Within DD-PBE0 on HSE06 geometries, Ir on Zr's site in monoclinic ZrO2 (space group P21/c) (charge +3, spin 2, about C1 symmetry, nucleus: Zr with 7 O at 2.04 to 2.26 Å, 3.23 Å from the atom with the most spin) (remark: hardly checked against measurements for such a metal; the isotropic part is numerically unsure by about 3 MHz; the isotropic part lacks core polarization) is found to have a ⁹¹Zr isotropic hyperfine coupling constant of -4.75 MHz.
Within DD-PBE0 on HSE06 geometries, the point defect Y_Hf in ordered Hf0.5Zr0.5O2 (space group Pc, No. 7) (polar orthorhombic phase, Hf and Zr in alternate (001) planes, charge +1, spin 1, about C1 symmetry, nucleus: Zr with 7 O at 2.06 to 2.24 Å, 4.21 Å from the atom with the most spin) (remark: a lower, rearranged state exists; the defect's images may have set the spin's place; the isotropic part is numerically unsure by about 3 MHz; the isotropic part lacks core polarization) is found to have a ⁹¹Zr isotropic hyperfine coupling constant of 5.88 MHz.